{"formula": "gaseous FeF2(CO)4", "case": "name: tetracarbonyldifluoroiron", "xc": "ωB97X-D3(BJ)", "remark": "a ground state's spin is unsure", "largest C–Fe–F bond angle [°]": 176, "angle F-Fe-F [°]": 92}